With PBEsol, we obtain for orthorhombic Mg2AsN3 (space group No. 36) (remark: without LO-TO splitting) a top zone-centre optical mode of 819 cm-1.
With PBEsol, we obtain for monoclinic ZrRb2Cl2I4 (space group No. 12) (+1.5% (001) biaxial strain) (remark: without LO-TO splitting) a top zone-centre optical mode of 310 cm-1.
Calculations on Cs2Se (space group Fdd2) with r²SCAN (remark: without LO-TO splitting) yield a top zone-centre optical mode of 99 cm-1.
Calculations on Cd3Hg2S2Te3 (space group Imm2) with PET-MAD-S 1.6+D3(BJ) (machine-learned potential) (remark: without LO-TO splitting) yield a top zone-centre optical mode of 257 cm-1.
Calculations on tetragonal Al2RhNi (space group No. 123) with PBEsol (remark: without LO-TO splitting) yield a top zone-centre optical mode of 361 cm-1.
With PBEsol, we obtain for monoclinic In2ScYN4 (space group No. 12) (+1.2% (001) biaxial strain) (remark: without LO-TO splitting) a top zone-centre optical mode of 577 cm-1.
Calculations on trigonal Al3In3P5As (space group No. 156) with PET-OMAD-S (machine-learned potential) (remark: without LO-TO splitting) yield a top zone-centre optical mode of 432 cm-1.
With PBEsol, we obtain for monoclinic ScNa2AsS4 (space group No. 10) (lattice fixed to that of Na2ScSbS4) (remark: without LO-TO splitting) a top zone-centre optical mode of 296 cm-1.
Calculations on Ta2VC2Si (space group I4mm) with PBEsol (remark: without LO-TO splitting) yield a top zone-centre optical mode of 723 cm-1.
Calculations on NaAg3ZrS4 (space group P-43m) with HSE06 (remark: without LO-TO splitting) yield a top zone-centre optical mode of 369 cm-1.
With r²SCAN, we obtain for orthorhombic Bi2Ti4Sb5As (space group No. 38) (-1.2% (010) biaxial strain) (remark: without LO-TO splitting) a top zone-centre optical mode of 282 cm-1.
With r²SCAN+D3(BJ)-ATM, we obtain for tetragonal AlAgS2 (space group No. 115) (at p = 1.5 GPa) (remark: without LO-TO splitting) a top zone-centre optical mode of 484 cm-1.
With SevenNet-0 (machine-learned potential), we obtain for tetragonal Pd5FeCo2 (space group No. 139) (remark: without LO-TO splitting) a top zone-centre optical mode of 221 cm-1.
Calculations on tetragonal Al2PtNi (space group No. 123) with PBEsol (remark: without LO-TO splitting) yield a top zone-centre optical mode of 343 cm-1.
Calculations on tetragonal Al2InP2As (space group No. 119) with PBEsol (remark: without LO-TO splitting) yield a top zone-centre optical mode of 418 cm-1.
With HSE06, we obtain for rhombohedral AuK2F (space group No. 166) (remark: without LO-TO splitting) a top zone-centre optical mode of 169 cm-1.